First-principles data

Formula	Case	Functional	Remark	NQCC C_Q for ¹⁷O [MHz]
amorphous-phase InGaZnO4	O atom (bonded to 2 In, 1 Ga and 1 Zn at 1.94 to 2.24 Å), melt-quench model no. 1, without defects	r2SCAN with semicore states	such values missed their lab check; a learned potential made the glass	-1.67